Computed values

We ran GGA-PBEsol on the (110) facet of tetragonal ordered Mg₀.₂Zn₀.₈Rh (space group P4/mmm, No. 123) (film thickness 8.5 Å) (remark: doubtful) and found that its average DOS within approximately ±0.2 eV of the Fermi level is 0.935 states/eV per atom.
When the (110) facet of orthorhombic AuB₂Zr₂ (space group Cmmm, No. 65) (film thickness 12.2 Å) is calculated with MVS, the average DOS within approximately ±0.2 eV of the Fermi level is 0.460 states/eV per atom.
We ran TASK on the (100) surface of Zr2WGe2 (space group P4/mbm) (10.2 Å film) and found that its average DOS within approximately ±0.2 eV of the Fermi level is 0.592 states/eV per atom.
We ran r2SCAN+rVV10 on the (11-20) surface of Co2AgAl (space group P3m1) (8.1 Å film) and found that its average DOS within approximately ±0.2 eV of the Fermi level is 0.500 states/eV per atom, its electron spin polarization in an energy window around EF is -45.39 % and its max. atomic spin moment ms is 2.148 μ_B.
When a thin film exposing the (100) face of P₄SY₅ (approximately 9 Å thick, {310} in cubic notation, with scandium replacing the outermost yttrium) is calculated with HSE03, the average DOS within approximately ±0.2 eV of the Fermi level is 0.224 states/eV per atom.
We ran r²SCAN on a thin film exposing the (010) face of Mg₂SiZn (film thickness ~8 Å, plane indexed on the ordered lattice, Cd replacing the outermost Mg atoms) and found that its average DOS within approximately ±0.2 eV of the Fermi level is 0.408 states/eV per atom.
We ran r²SCAN on a (110) film of MgNbCo2 (about 9 Å thick, with Rh for the outermost Co) and found that its average DOS within approximately ±0.2 eV of the Fermi level is 0.694 states/eV per atom.
We ran mBEEF on a sheet of TaSnS4 (space group C2/m) (5 layers) and found that its average DOS within approximately ±0.2 eV of the Fermi level is 0.400 states/eV per atom.
When the (100) facet of tetragonal AuFeZn (space group P4/nmm, No. 129) (film thickness 11.8 Å) is calculated with GGA-PBEsol, the average DOS within approximately ±0.2 eV of the Fermi level is 0.538 states/eV per atom, the electron spin polarization in an energy window around EF is -22.90 % and the max. atomic spin moment ms is 2.833 μ_B.
When the (100) facet of tetragonal Ge₃NiSr (space group I4mm, No. 107) (film thickness 6.5 Å) is calculated with r2SCAN+rVV10 (remark: doubtful), the average DOS within approximately ±0.2 eV of the Fermi level is 0.447 states/eV per atom.
We ran r²SCAN on the (001) facet of cubic HgPd (space group P2₁3, No. 198) (film thickness 10.4 Å) and found that its average DOS within approximately ±0.2 eV of the Fermi level is 0.287 states/eV per atom.
We ran GGA-PBEsol on the (100) surface of Zr3Cr2N5 (space group C2/m) (8.8 Å film) and found that its average DOS within approximately ±0.2 eV of the Fermi level is 0.386 states/eV per atom, its electron spin polarization in an energy window around EF is 0.73 % and its max. atomic spin moment ms is 2.365 μ_B.
When the (112̄0) facet of rhombohedral Ca₂Ga₂SrZn₂ (space group R3̄m, No. 166) (film thickness 9.0 Å) is calculated with r²SCAN, the average DOS within approximately ±0.2 eV of the Fermi level is 0.368 states/eV per atom.
We ran r²SCAN on monoclinic Ag₂Au₃Zn₂ (space group C2/m, No. 12) and found that its average DOS within approximately ±0.2 eV of the Fermi level is 0.252 states/eV per atom.
When the (110) surface of Ta5Cu (space group C2/m) (6.4 Å film) is calculated with HSE12s, the average DOS within approximately ±0.2 eV of the Fermi level is 0.802 states/eV per atom.
When the (110) surface of La2ScAg (space group P4mm) (10.0 Å film) is calculated with r2SCAN+SOC, the average DOS within approximately ±0.2 eV of the Fermi level is 1.200 states/eV per atom.